{"formula": "N dangling bond (backed by two Si) with O in place of the N near the interface of Si4O5N2 on Si(001)", "case": "3.7 Å into the amorphous Si4O5N2 from interface 2", "xc": "HSE", "remark": "one site in one model; shallow levels aren't counted", "charge state stable for all Fermi levels in the Si band gap [e]": 0.00}
{"formula": "V_O near the interfaces of a HfO₂/SiO₂ bilayer on Si(110)", "case": "2.9 Å into the amorphous HfO2 from interface 2, the first interface of SiO2 with HfO2, at a site bonded to 4 Hf", "xc": "r²SCAN", "remark": "one site in one model; shallow levels aren't counted; the defect moves or rebonds away from this site; a lower structure may be missing", "charge state stable for all Fermi levels in the Si band gap [e]": 2}
{"formula": "regular Si-Si bond with added H and Cl near the interface of SiO2 on Si(001) (model 2)", "case": "1.9 Å into the Si from interface 1", "xc": "TASK", "remark": "one site in one model; shallow levels aren't counted", "charge state stable for all Fermi levels in the Si band gap [e]": 0.00}
{"formula": "O-vacancy defect near the interface between HfO₂ and Si(001)", "case": "6.6 Å into the amorphous HfO2 from interface 2, the lower (001) face of Si against HfO2, at a site bonded to 3 Hf", "xc": "HSE", "remark": "one site in one model; shallow levels aren't counted; a lower structure may be missing", "charge state stable for all Fermi levels in the Si band gap [e]": 2}
{"formula": "three-coordinate P bonded to three Si atoms in place of a dangling-bond Si near the Al₂O₃/Si(001) boundary", "case": "0.9 Å into the Si from interface 1, the upper (001) face of Si against Al2O3", "xc": "r²SCAN", "remark": "one site in one model; shallow levels aren't counted", "charge state stable for all Fermi levels in the Si band gap [e]": 0.00}
{"formula": "V_N + S near the Si₃N₄/Si(001) interface", "case": "0.1 Å into the Si from interface 1", "xc": "HISS", "remark": "one site in one model; shallow levels aren't counted", "charge state stable for all Fermi levels in the Si band gap [e]": 1}
{"formula": "N-vacancy defect near the interface between Si₂N₂O and Si(001)", "case": "4.6 Å into the amorphous Si2N2O from interface 2, at a site bonded to 3 Si", "xc": "r²SCAN", "remark": "one site in one model; shallow levels aren't counted", "charge state stable for all Fermi levels in the Si band gap [e]": 1}